DFT results

compound & case & method & remark & log10(rate on TaN(100) / rate on SiO2) at 150 °C & log10(rate on TaN(100) / rate on SiO2) at 250 °C & log10(rate on TaN(100) / rate on SiO2) at 350 °C \\
\hline
bare cubic TaN(100), distorted versus amorphous SiO2 with 4.1 OH per nm² & initial uptake of tetrakis(ethylmethylamido)hafnium with no inhibitor, precursor partial pressure 10 Pa & transition-state theory on rev-vdW-DF2//r2SCAN+rVV10 (no better than guessing on published processes) & this method missed its lab check on sticking probabilities; first steps on ideal surfaces, not a film's selectivity; one patch of a glass that a learned potential made; the slab has a lower form; this approach missed its lab check on selectivity; uptake on SiO2 may be too high; uptake on TaN(100) may be too high & 0.0 & 0.0 & 0.0 \\